Q: What does transition-state theory on rev-vdW-DF2//r²SCAN+rVV10 (no better than guessing on published processes) give for the initial uptake of MoO2Br2 after the inhibitor (dimethylamino)trimethylsilane (100 Pa; a full layer wherever it stays) on bare TiN(100) versus amorphous SiO2 with 4.1 OH per nm² (precursor at 10 Pa) (remark: this method missed its lab check on sticking probabilities; first steps on ideal surfaces, not a film's selectivity; one patch of a glass that a learned potential made; the slab has a lower form; this approach missed its lab check on selectivity)?
A: The lg of the uptake rate on TiN(100) relative to that on SiO2, at 250 °C is 16.0.